{"compound": "the gas-phase dissociative electron attachment e⁻ + InCl3(NCMe) → InCl3⁻ + MeCN", "system": "NCMe: acetonitrile", "method": "ωB97M-V//ωB97X-D3(BJ)", "remark": "not checked against measurements", "0 K thermochemical threshold energy [eV]": -1.49}
{"compound": "gas-phase dissociative ionization e⁻ + Al(vinyl) → Al + C2H3⁺ + 2 e⁻", "method": "B2GP-PLYP-D3(BJ)//ωB97X-D3(BJ)", "remark": "not checked against measurements", "0 K thermochemical threshold energy [eV]": 11.98}
{"compound": "gas-phase electron-impact dissociative ionization e + ZnCl(NiPr2) → ZnCl⁺ + NiPr2 + 2e", "method": "PBE0-D3(BJ)//ωB97X-D3(BJ)", "remark": "not checked against measurements", "0 K thermochemical threshold energy [eV]": 11.85}
{"compound": "electron-induced dipolar dissociation of gaseous GeS2 into S⁻ and GeS⁺", "method": "ωB97M-V//ωB97X-D3(BJ)", "remark": "not checked against measurements", "0 K thermochemical threshold energy [eV]": 10.34}
{"compound": "gas-phase dissociative electron attachment e⁻ + BH(NEt2) → B(NEt2) + H⁻", "method": "ωB97M-V//ωB97X-D3(BJ)", "remark": "not checked against measurements", "0 K thermochemical threshold energy [eV]": 2.08}
{"compound": "gas-phase dissociative ionization e⁻ + GaMe(NiPr2) → Ga(NiPr2)⁺ + CH3 + 2 e⁻", "method": "ωB97M-V//ωB97X-D3(BJ)", "remark": "not checked against measurements", "0 K thermochemical threshold energy [eV]": 8.10}
{"compound": "electron-induced dipolar dissociation of gaseous ZrF2Cl2 into Cl⁻ and ZrF2Cl⁺", "method": "B2GP-PLYP-D3(BJ)//ωB97X-D3(BJ)", "remark": "not checked against measurements", "0 K thermochemical threshold energy [eV]": 9.45}
{"compound": "CH3⁻ formation from gaseous C3H6 by electron-induced ion-pair dissociation, leaving C2H3⁺", "system": "parent molecule: propene", "method": "CCSD(T)//ωB97X-D3(BJ)", "remark": "not checked against measurements", "0 K thermochemical threshold energy [eV]": 12.84}
{"compound": "electron-impact dissociative attachment of WBr5 gas forming WBr4 and Br⁻", "method": "r2SCAN-D4//ωB97X-D3(BJ)", "remark": "not checked against measurements", "0 K thermochemical threshold energy [eV]": -1.14}
{"compound": "reaction SnCl2(CO)(g) + e⁻ → SnCl(CO)⁺(g) + Cl(g) + 2e⁻", "method": "PBE0-D3(BJ)//ωB97X-D3(BJ)", "remark": "not checked against measurements", "0 K thermochemical threshold energy [eV]": 10.78}
{"compound": "gas-phase ion-pair formation e⁻ + MoCp2(OMe)2 → MoCp2(OMe)⁺ + OCH3⁻ + e⁻", "method": "PBE0-D3(BJ)//ωB97X-D3(BJ)", "remark": "not checked against measurements", "0 K thermochemical threshold energy [eV]": 6.32}
{"compound": "the gas-phase ion-pair formation e⁻ + SeHBr → SeBr⁺ + H⁻ + e⁻", "method": "ωB97M-V//ωB97X-D3(BJ)", "remark": "not checked against measurements", "0 K thermochemical threshold energy [eV]": 11.32}